First-principles data

Task: estimate the SevenNet-0 (machine-learned potential) result for beta-GaAlO₃.
Answer: formation energy -2.47 eV/atom

Q: What does revTPSS give for a neutral Ga-on-As antisite (next to 4 In) in InGaAs2 in P3m1 (32-atom cell, from the pure elements) (remark: doubtful: it includes the strain energy of another functional's geometry)?
A: The formation energy is 1.45 eV.

Task: estimate the DFT-LDA result for arsenic at the sulfur position (As_S) in trigonal HfZrS₂Se₂ in P3̄m1 (1 of 8 replaced).
Answer: calculated gap between filled and empty levels 0.000 eV

Task: estimate the r²SCAN result for an atomically thin sheet of Cr₂I₅Br (remark: doubtful: it includes the strain energy of another functional's geometry).
Answer: formation energy -0.87 eV/atom